{"formula": "HCOOH adsorbed on freestanding graphene", "case": "not dissociated, surface concentration 0.77E14 cm-2", "xc": "RPBE-D3//r²SCAN+rVV10", "adsorption energy (negative if bound) [eV]": -0.23}
{"formula": "Hf(OiPr)4 adsorbed on amorphous SiO2 with 2.1 OSiMe3 and 2.1 OH per nm²", "case": "not dissociated, surface concentration 0.69E14 cm-2", "xc": "ωB97M-V//r²SCAN+rVV10", "remark": "not checked against measurements; one small patch, and a learned potential made the glass; counts from the monomer, though the vapour can be largely dimers; the surface is metastable, as it has a lower form; at best metastable, as a reacted form is lower in r2SCAN+rVV10", "adsorption energy (negative if bound) [eV]": -1.32}
{"formula": "SiI3N(CH3)2 adsorbed on Si-terminated ZrSi2(021) (axes c < a < b)", "xc": "r²SCAN+rVV10//rev-vdW-DF2", "remark": "the same calculation in rev-vdW-DF2 missed its lab check; some starts fell apart, so it may be short-lived", "adsorption energy (negative if bound) [eV]": -0.99, "formation energy (against CH4(g), NH3(g), SiH4(g), HI(g) and H2(g)) [eV]": -1.51}
{"formula": "SiCl4 on fluorinated α-Al2O3(0001) with 5.1 nm⁻² terminal F and 5.1 nm⁻² bridging F", "case": "not dissociated, surface concentration 0.73E14 cm-2", "xc": "r²SCAN+rVV10", "remark": "not checked against measurements", "adsorption energy (negative if bound) [eV]": -0.40}
{"formula": "phenol adsorbed on Ir(111), with a quarter layer of O in fcc hollows (2×2)", "case": "not dissociated, surface concentration 0.98E14 cm-2", "xc": "vdW-DF2", "remark": "not checked against measurements; a bond of the surface opens", "adsorption energy (negative if bound) [eV]": 0.24}
{"formula": "Sn(NMe2)4 adsorbed on Si(111), with one H on each top Si atom", "case": "not dissociated, surface concentration 0.87E14 cm-2", "xc": "r²SCAN+rVV10", "remark": "not checked against measurements", "adsorption energy (negative if bound) [eV]": -0.49}
{"formula": "acetic acid adsorbed on Si0.5Ge0.5(100)-(2×1), with one H on each dimer atom", "case": "not dissociated, surface concentration 0.82E14 cm-2", "xc": "HSE06-D3//r²SCAN+rVV10", "remark": "not checked against measurements; one random arrangement of the alloy; at best metastable, as a reacted form is lower in r2SCAN+rVV10", "adsorption energy (negative if bound) [eV]": -0.38}
{"formula": "bis(N,N'-diisopropylacetamidinato)nickel adsorbed on bare Cu(111)", "case": "not dissociated, surface concentration 0.67E14 cm-2", "xc": "rev-vdW-DF2", "remark": "the same calculation in r2SCAN+rVV10 missed its lab check", "adsorption energy (negative if bound) [eV]": -1.90}
{"formula": "Mo((CH3)3CN)2Cl2 adsorbed on Mo(110)", "xc": "RPBE//rev-vdW-DF2", "remark": "the same calculation in rev-vdW-DF2 missed its lab check; some starts fell apart, so it may be short-lived", "adsorption energy (negative if bound) [eV]": -2.32, "formation energy (against Mo(s), CH4(g), NH3(g), HCl(g) and H2(g)) [eV]": 4.52}
{"formula": "PH3 adsorbed on aminated monoclinic HfO2(001), with 3.8 bridging NH2 and 3.8 bridging OH per nm²", "case": "coverage 0.95 per nm², intact", "xc": "RPBE-D3//r²SCAN+rVV10", "remark": "not checked against measurements; the surface is metastable, as it has a lower form", "adsorption energy (negative if bound) [eV]": -0.39}
{"formula": "NEt3 adsorbed on hydroxylated anatase TiO2(001), with 4.7 terminal OH per nm²", "case": "not dissociated, surface concentration 0.78E14 cm-2", "xc": "HSE06-D3//r²SCAN+rVV10", "remark": "not checked against measurements; the real surface's reconstruction is left out; at best metastable, as a reacted form is lower in r2SCAN+rVV10", "adsorption energy (negative if bound) [eV]": -1.00}
{"formula": "atomic O adsorbed on β-Si3N4(0001) with 6.0 Si-H and 6.0 NH per nm²", "case": "coverage 0.67 per nm²", "xc": "HSE06-D3//r²SCAN+rVV10", "remark": "not checked against measurements; at best metastable, as a reacted form is lower in r2SCAN+rVV10; a bond of the surface opens", "adsorption energy (negative if bound) [eV]": -2.44, "adsorption energy (against half a free O2 molecule) [eV]": 0.27}
{"formula": "CO adsorbed on Si-terminated Mo3Si(110)", "xc": "r²SCAN+rVV10//rev-vdW-DF2", "remark": "the same calculation in rev-vdW-DF2 missed its lab check", "adsorption energy (negative if bound) [eV]": -1.72, "formation energy (against CH4(g), H2O(g) and H2(g)) [eV]": 1.35}
{"formula": "distorted cubic TaN(100), bare, with adsorbed NH", "case": "not dissociated, surface concentration 0.65E14 cm-2", "xc": "rev-vdW-DF2", "remark": "the same calculation in r2SCAN+rVV10 missed its lab check; the thin slab distorts; the surface is metastable, as it has a lower form", "adsorption energy (negative if bound) [eV]": -5.22}
{"formula": "trisilylamine adsorbed on TiN(111), with a full layer of NH in the places of the next N", "case": "not dissociated, surface concentration 1.08E14 cm-2", "xc": "vdW-DF2", "remark": "not checked against measurements; an idealized termination", "adsorption energy (negative if bound) [eV]": -0.49}
{"formula": "H2 adsorbed on Cl-terminated Ge(100)-(2×1) with one Cl per dimer atom", "case": "not dissociated, surface concentration 0.78E14 cm-2", "xc": "rev-vdW-DF2//r²SCAN+rVV10", "remark": "not checked against measurements", "adsorption energy (negative if bound) [eV]": -0.04}
{"formula": "Co(tmeda)Cl2 adsorbed on Co/Si-terminated CoSi(100)", "case": "tmeda: tetramethylethylenediamine", "xc": "r²SCAN+rVV10//rev-vdW-DF2", "remark": "the same calculation in rev-vdW-DF2 missed its lab check; the energy of spin polarization is rev-vdW-DF2's; the slab's lower magnetic state isn't used", "adsorption energy (negative if bound) [eV]": -3.18, "formation energy (against Co(s), CH4(g), NH3(g), HCl(g) and H2(g)) [eV]": 1.82}
{"formula": "N2 adsorbed on Si-terminated C49-TiSi2(021) (axes a < c < b)", "xc": "optB88-vdW//rev-vdW-DF2", "remark": "the same calculation in rev-vdW-DF2 missed its lab check", "adsorption energy (negative if bound) [eV]": -0.33, "formation energy (against NH3(g) and H2(g)) [eV]": 1.21}
{"formula": "surface-bound HI on (210)-oriented TiSi (silicon termination, axial lengths b < c < a)", "xc": "optB88-vdW//rev-vdW-DF2", "remark": "the same calculation in rev-vdW-DF2 missed its lab check", "adsorption energy (negative if bound) [eV]": -0.70}
{"formula": "adsorbed CH3CH2NHCH3 on Ru(0001)", "xc": "r²SCAN+rVV10//rev-vdW-DF2", "remark": "the same calculation in rev-vdW-DF2 missed its lab check", "adsorption energy (negative if bound) [eV]": -1.64, "formation energy (against CH4(g), NH3(g) and H2(g)) [eV]": 1.10}
{"formula": "O2(ads) on a-InGaZnO4, OH site density 6.9 /nm²", "case": "not dissociated, surface concentration 0.86E14 cm-2", "xc": "r²SCAN+rVV10", "remark": "not checked against measurements; one small patch, and a learned potential made the glass; the surface is metastable, as it has a lower form", "adsorption energy (negative if bound) [eV]": -0.24}
{"formula": "HF adsorbate on the clean (0001) surface of cobalt", "case": "not dissociated, surface concentration 1.19E14 cm-2", "xc": "r²SCAN+rVV10", "remark": "this method missed its lab check", "adsorption energy (negative if bound) [eV]": -0.24}
{"formula": "NH3/GaN(10-10)-(NH2,H) with one NH2 on every top Ga and one H on every top N", "case": "not dissociated, surface concentration 1.01E14 cm-2", "xc": "ωB97M-V//r²SCAN+rVV10", "remark": "not checked against measurements", "adsorption energy (negative if bound) [eV]": -0.39}
{"formula": "ZnEt2 adsorbed on bare InP(110)", "case": "not dissociated, surface concentration 0.68E14 cm-2", "xc": "ωB97M-V//r²SCAN+rVV10", "remark": "the same calculation in r2SCAN+rVV10 missed its lab check", "adsorption energy (negative if bound) [eV]": -1.17}